First-principles data

TaW2N3 [P-6m2], F substituting for N (next to 6 W), 1 in 12 by DFT-PBE → a-axis lattice constant 2.928 Å, unit-cell edge length c 8.770 Å, mean dopant-site bond length (CN = 6) 2.385 Å, volume change per atom 2.757 %
In4AlSb5 [Cm, #8], (010) facet, 6.9 Å thick by vdW-DF-C09 → conduction band minimum below the vacuum level 4.37 eV
Pd [Fm-3m], (110) surface, 12.5 Å film by AM05 (remark: doubtful: the result may have an error that comes from the set-up or the analysis) → density of states within about 0.2 eV of the Fermi energy 2.587 states/eV per atom
MoSi3C4 [P3m1, #156] by DFT-PBE (remark: doubtful: the average over energy may be far from the value at the Fermi level itself, and can even change the other way) → density of states within about 0.4 eV of the Fermi energy 0.240 states/eV per atom